Simulation summary

CuScSeS in P3m1, No. 156; DFT (r2SCAN); shear modulus 33 GPa; Young's modulus (Y) 88 GPa
Ho3N2Se in P63/mmc; r2SCAN with the coupling to phonons; Sommerfeld coefficient γ (r2SCAN, SOC-corrected where applicable) 3.26 mJ/(mol K²)
Ta3O8(201) surface in Pmma, No. 51; DFT (r2SCAN); work function φ 7.4 eV
Y5Ge2Sb2 in Cmce; DFT (r2SCAN); spin polarization of the current (negative for minority spin) 0.00 %; minimum directional plasma frequency 1.48 eV; largest principal plasma frequency 1.95 eV; resistivity–MFP product 34.1 10⁻¹⁶ Ω m²; ρ0λ along the optimal transport axis 29.8 10⁻¹⁶ Ω m²; product of bulk resistivity and mean free path along the least favourable axis 44.7 10⁻¹⁶ Ω m²
YRhIn2 in Cmcm, No. 63, no spin; r2SCAN+rVV10; theoretical band gap 0.0 eV
HgZn2Se3 in Cc, No. 9, temperature: 300, mass of: Hg, mass: 112.4; Boltzmann equation in r2SCAN+rVV10, with Hg's mass set to 112.4; relative coherence contribution to the lattice thermal conductivity at 300 K (BTE, r2SCAN, one element's mass changed) 8.69 %; relative weight of four-phonon processes in the scattering of heat-conducting phonons at 300 K after changing the mass of one atomic species (r2SCAN Boltzmann transport) 26.3 %; phonon MFP at 50% κL accumulation at 300 K from the r2SCAN BTE with the atomic mass of one element modified 40.5 nm; r2SCAN phonon thermal conductivity in the a direction at 300 K from Boltzmann transport theory with one element's mass artificially altered 2.02 W/(m K); phonon thermal conductivity along the b axis at T = 300 K from r²SCAN Boltzmann transport calculations with the mass of one atomic species modified 1.65 W/(m K); r²SCAN Boltzmann transport lattice thermal conductivity κ_lat along c at 300 K with an artificial mass for one element 2.07 W/(m K)
ordered Ga0.5Al0.5N in Pna21, No. 33, temperature: 300; r2SCAN+rVV10; r2SCAN BTE lattice thermal conductivity along c at 300 K 114.98 W/(m K)
Mg3Te2Se in Cmc21, No. 36, temperature: 600, bands: hse06, carriers: holes, doping: 19; phonons at Γ and the response to a field (r2SCAN+rVV10); zero-frequency dielectric constant ε(0) given to AMSET 7.2; effective polar optical phonon energy ħω_po 38 meV
SrGa2O4 in P21/c, gap: HSE06, wavelength: 589, thickness: 500; r2SCAN with independent particles and HSE06's gap; difference in optical absorption threshold between polarizations 0.07 eV; absorption coefficient at 589 nm 0.00 per μm; maximum theoretical power conversion efficiency (PCE) of a solar absorber layer 500 nm thick 0.0 %; ε∞ (IPA) 3.01; Abbe number (νd) 44.0
chalcopyrite BeSnAs2 in I-42d, No. 122; hybrid DFT (HSE06); HSE06 lattice thermal conductivity in the a direction at 300 K from the phonon BTE 28.20 W/(m K); b-axis lattice thermal conductivity at 300 K (HSE06, phonon BTE) 28.20 W/(m K); HSE06 κph(300 K) along the crystallographic c axis from the Peierls–Boltzmann equation 25.04 W/(m K); MFP below which phonons contribute 50% of κ_lat at 300 K (HSE06, BTE) 253.8 nm; mean phonon thermal conductivity κph at 300 K for isotopically pure material (Boltzmann transport, HSE06) 29.11 W/(m K); τ_4ph⁻¹/τ_tot⁻¹ for heat-carrying phonons at T = 300 K (HSE06, Boltzmann equation) 7.1 %
K3BAs2 in C2/c, No. 15; DFT (r2SCAN); atomic volume 31 Å3/atom
Ni4AlSi3 in R3, No. 146; DFT (r2SCAN); E_f -0.5 eV atom⁻¹
orthorhombic Bi2SiO5 in Cmc21, No. 36; r2SCAN+rVV10; crystallographic density Dx 7.96 g/cm³; energy above the lowest-energy combination of other phases 2 meV per atom; cohesion energy 5.04 eV atom⁻¹
Ni2SbTe in P-6m2, No. 187; DFT (r2SCAN); atomic volume 18 Å3/atom
CdNiP2O7 in C2, No. 5; r2SCAN+U, with HSE06's ε∞; highest optical phonon frequency for q → 0 including the nonanalytic term 1219 cm-1
Sc2Sn5 in Pmmn, No. 59; DFT (r2SCAN); atomic volume 24 Å3/atom
Ga4SnO8 in C2/m; Boltzmann equation in the hybrid HSE06; proportion of κ_lat carried by interband phonon tunnelling at 300 K in HSE06 2.73 %; κph anisotropy ratio (max/min, 300 K, HSE06-BTE) 2.35; lowest directional lattice thermal conductivity at 300 K from the Boltzmann transport equation with HSE06 8.25 W/(m K); mean relative phonon linewidth at 300 K (HSE06) 1.4 %; direction-averaged lattice thermal conductivity κ_lat at 300 K from the HSE06 phonon BTE 13.14 W/(m K)
In3AlP4 in I-42m; DFT (r2SCAN); bulk modulus B0 74 GPa
HfCu4Cd in F-43m, No. 216; r2SCAN with the coupling to phonons; electronic heat capacity coefficient γel (r2SCAN functional) 1.87 mJ/(mol K²)
YCuS2 in P63/mmc, No. 194; hybrid DFT (HSE06); theoretical smallest valence-to-conduction band separation at the same k-point 3.53 eV
MnPt2Se6(401) surface in C2/m, No. 12; DFT (r2SCAN); surface energy 0.3 J/m^2
Co3Sn7 in Im-3m, No. 229; DFT (r2SCAN); shear modulus 48 GPa; Young's modulus (Y) 124 GPa
AgZn2InS4 in I-42m; Boltzmann equation in r2SCAN; Wigner coherence term as a fraction of the total lattice thermal conductivity at 300 K (r2SCAN, Boltzmann transport) 2.74 %; ratio of κL in the most conductive direction to that in the least conductive at 300 K (Boltzmann transport, r²SCAN) 1.10; lattice contribution to the thermal conductivity along the least conducting axis at 300 K, calculated by solving the BTE with the r²SCAN functional 3.51 W/(m K); mean relative phonon linewidth at 300 K (BTE, r2SCAN) 1.43 %; average lattice thermal conductivity at 300 K from the Boltzmann transport equation with r2SCAN 3.74 W/(m K)
VMn2Ge3 in Cmmm, No. 65; DFT (r2SCAN); atomic volume 16 Å3/atom
PbRhTe(11-1) surface in P21/c, No. 14; DFT (r2SCAN); work function φ 4.4 eV
Ti4N5 in C2/m, No. 12; DFT (r2SCAN); atomic volume 10 Å3/atom
BaMg5Au2 in Immm, No. 71; DFT (r2SCAN); atomic volume 25 Å3/atom
LiSrN(101) surface in P42/mmc, No. 131; r2SCAN+rVV10; surface energy 0.9 J/m^2
Zr2Se2S in C2/m; Meep, on r2SCAN+rVV10; extinction ratio of the wire-grid polariser at a wavelength of 365 nm 10.8 dB; TM transmittance of the wire-grid polarizer at 365 nm 74 %
Ti2VIn in P4/mmm, No. 123; DFT (r2SCAN); atomic volume 17 Å3/atom
K3SbO4(10-1) surface in P2/c, No. 13; DFT (r2SCAN); E_vac − E_VBM 4.1 eV
Y3Te2S in P-3m1, No. 164; vdW-DF-cx; atomic volume 26 Å3/atom